DFT results

Compound	Symmetry	Method	Result
OsHBr2Cl4	C2/m	HSE06+D3	mean distance from Br to its nearest neighbour 1.696 Å; mean distance from Cl to its nearest neighbour 2.270 Å
W4O6I5Br3	P1	r2SCAN+rVV10	mean distance from Br to its nearest neighbour 2.572 Å
Rb2WClI3Br2	Cm	DFT (r2SCAN)	mean distance from Br to its nearest neighbour 2.531 Å; mean distance from I to its nearest neighbour 2.766 Å
Os3O6BrCl5	Fmm2	r2SCAN+D3(BJ)	mean distance from Br to its nearest neighbour 2.486 Å